| compound | symmetry | case | method | remark | result |
|---|---|---|---|---|---|
| NbPdSi | Pnma, orthorhombic | - | HSE06 | doubtful: it includes the strain energy of another functional's geometry | ΔHf -0.8 eV/atom |
| Rb₄NiO₄ | C2/m, monoclinic | - | HSE06 | - | electronic DOS in a window of about ±0.4 eV centered on the Fermi energy 0.003 states/eV per atom; highest spin moment of any atom 1.126 μB |
| Ti2VMo2 | R-3m | (0001) surface, 13.5 Å film | HSEsol | - | electronic DOS in a window of about ±0.2 eV centered on the Fermi energy 0.826 states/eV per atom |
| D019 Ti₃Sn | - | (101̄0) facet, t_film = 5.1 Å | HSE06 | doubtful: it includes the strain energy of another functional's geometry | surface energy 1.7 J/m² |
| Ca₂RhAgN | P4/mmm, tetragonal | neutral Ag_Rh, 30-atom simulation cell | r2SCAN | - | average nearest-neighbor outward relaxation at the defect site 0.091 Å; maximum host-atom displacement Δr_max 0.095 Å |
| K2MgSnTe4 | I-42m | - | PET-OMat-S+D3(BJ) (machine-learned potential) | - | ΔHf -0.8 eV/atom |
| ordered Hg₀.₂Zn₀.₈S₀.₂Te₀.₈ | R3m, rhombohedral | (112̄0) facet, t_film = 6.4 Å | LDA | - | ionization potential 5.5 eV |
| PbCuTe₂ | P4/nmm, tetragonal | - | r²SCAN+SOC | - | electronic DOS in a window of about ±0.4 eV centered on the Fermi energy 0.284 states/eV per atom |